[r²SCAN] Y₂RhPdGa₄ in #38: formation energy from the elements = -0.9 eV/atom
[r²SCAN] MoGaB in Cmcm: formation energy from the elements = -0.3 eV/atom
[r2SCAN+U] CoIn₂NpO₈ in #12: formation energy from the elements = -1.9 eV/atom
[r²SCAN] BaLaPt₄Ge₄ in #6: formation energy from the elements = -0.9 eV/atom